Q: What does r²SCAN+U shifted to the HSE06 gap give for CoF6Li2Na [P1, No. 1]?
A: The n (λ = 589 nm, E at 55° to a) is 1.47, the principal refractive index at 589 nm (30° from b) is 1.47 and the refractive index at 589 nm at 30° to the c axis is 1.53.

Q: What does r²SCAN shifted to the HSE06 gap give for barium hexafluoroiridate(IV) [R-3, No. 148]?
A: The n(E ⊥ c) at 589 nm is 1.72 and the nc(589 nm) is 1.82.

Q: What does r²SCAN+rVV10 shifted to the HSE06 gap give for Li2BaSnTe4 [I-42m]?
A: The n(E ⊥ c) at 589 nm is 3.03 and the nc(589 nm) is 2.88.

Task: estimate the r²SCAN shifted to the HSE06 gap result for sodium bismuth fluoride [P4/mmm, No. 123].
Answer: n(E ⊥ c) at 589 nm 1.68 and nc(589 nm) 1.66

Q: What does r²SCAN+rVV10 shifted to the HSE06 gap give for Li3AgBr4 [Pmn21]?
A: The index of refraction along a at a wavelength of 589 nm is 1.77, the nb(589 nm) is 1.77 and the nc(589 nm) is 1.78.

Task: estimate the r²SCAN+rVV10 shifted to the HSE06 gap result for CeSe4Cl6 [P-1].
Answer: refractive index at 589 nm at 34° to the c axis 2.14, n (λ = 589 nm, E at 47° to a) 3.13 and principal refractive index at 589 nm (29° from b) 3.24

Task: estimate the r²SCAN+U+rVV10 shifted to the HSE06 gap result for C5H18N2O21Se6V3 [P1].
Answer: n (λ = 589 nm, E at 47° to a) 1.77, principal refractive index at 589 nm (44° from b) 1.82 and refractive index at 589 nm at 45° to the c axis 1.84

Q: What does r²SCAN+U shifted to the HSE06 gap give for WMo2O6 [P42/mnm]?
A: The n(E ⊥ c) at 589 nm is 3.40 and the nc(589 nm) is 3.57.

Q: What does r²SCAN+U shifted to the HSE06 gap give for Ca2LuO6W [C2/m, No. 12]?
A: The n (λ = 589 nm, E at 24° to a) is 2.19, the principal refractive index at 589 nm (14° from b) is 2.22 and the refractive index at 589 nm at 54° to the c axis is 2.25.

Q: What does r²SCAN+rVV10 shifted to the HSE06 gap give for BeCsSe3Y [Cmcm, No. 63]?
A: The index of refraction along a at a wavelength of 589 nm is 2.40, the nb(589 nm) is 2.26 and the nc(589 nm) is 2.39.

Task: estimate the r²SCAN+rVV10 shifted to the HSE06 gap result for Cs2P2Se6 [Immm].
Answer: index of refraction along a at a wavelength of 589 nm 2.85, nb(589 nm) 2.40 and nc(589 nm) 2.66

Task: estimate the r²SCAN shifted to the HSE06 gap result for N12Rb2Zn [Pca21, No. 29].
Answer: index of refraction along a at a wavelength of 589 nm 1.60, nb(589 nm) 2.04 and nc(589 nm) 1.76

Q: What does r²SCAN+U shifted to the HSE06 gap give for Cl6Li3V [C2, No. 5]?
A: The refractive index at 589 nm at 7° to the c axis is 1.79, the refractive index at 589 nm nearly normal to the bc plane is 1.81 and the nb(589 nm) is 1.83.

Q: What does r²SCAN+rVV10 shifted to the HSE06 gap give for CsSSe [P-1, No. 2]?
A: The principal refractive index at 589 nm (29° from b) is 1.86, the n (λ = 589 nm, E at 3° to a) is 2.13 and the refractive index at 589 nm at 39° to the c axis is 2.78.

Q: What does r²SCAN shifted to the HSE06 gap give for α-disodium disulfide [P-62m, No. 189]?
A: The n(E ⊥ c) at 589 nm is 1.79 and the nc(589 nm) is 2.26.

Task: estimate the r²SCAN+U+rVV10 shifted to the HSE06 gap result for C4H12N2O6V2 [P21/c].
Answer: refractive index at 589 nm at 5° to the c axis 1.78, nb(589 nm) 1.83 and refractive index at 589 nm nearly normal to the bc plane 1.90

Q: What does r²SCAN+U+rVV10 shifted to the HSE06 gap give for CoI4Rb2 [P21/m, No. 11]?
A: The n (λ = 589 nm, E at 48° to a) is 1.89, the refractive index at 589 nm at 28° to the c axis is 1.90 and the refractive index n for 589 nm light polarised nearly perpendicular to (010) is 1.91.

Task: estimate the r²SCAN+rVV10 shifted to the HSE06 gap result for AsCsSe3 [P21, No. 4].
Answer: nb(589 nm) 2.67, refractive index at 589 nm at 29° to the c axis 2.91 and n (λ = 589 nm, E at 39° to a) 3.46

Task: estimate the r²SCAN+rVV10 shifted to the HSE06 gap result for Ag2CsI3 [Pnma, No. 62].
Answer: index of refraction along a at a wavelength of 589 nm 2.13, nb(589 nm) 2.08 and nc(589 nm) 2.15

Q: What does r²SCAN+U+rVV10 shifted to the HSE06 gap give for Br4MnRb [C2/c, No. 15]?
A: The n (λ = 589 nm, E at 31° to a) is 1.86, the nb(589 nm) is 1.76 and the refractive index at 589 nm at 12° to the c axis is 1.94.

Task: estimate the r²SCAN shifted to the HSE06 gap + SOC result for ordered GeTe0.25Se0.75 [R3m, No. 160].
Answer: n(E ⊥ c) at 589 nm 5.36 and nc(589 nm) 5.07

Q: What does r²SCAN+rVV10 shifted to the HSE06 gap give for C6H10Cl2CuN14 [P21/c, No. 14]?
A: The refractive index at 589 nm at 20° to the c axis is 1.65, the nb(589 nm) is 1.78 and the n (λ = 589 nm, E at 21° to a) is 1.91.

Task: estimate the r²SCAN+U+rVV10 shifted to the HSE06 gap result for Cl6CrLiRb2 [P-3m1, No. 164].
Answer: n(E ⊥ c) at 589 nm 1.79 and nc(589 nm) 1.80

Measurements on ZnO (wurtzite, P63mc) find a refractive index of 2.02 (single crystal, at 589 nm, in the basal plane, 298 K). Measurements on ZnO (zincite, P63mc) find a refractive index of 2.02 (at 589 nm, along c).
Task: estimate the r²SCAN shifted to the HSE06 gap result for zinc(II) oxide [Pbca, No. 61].
Answer: index of refraction along a at a wavelength of 589 nm 1.98, nb(589 nm) 2.01 and nc(589 nm) 2.03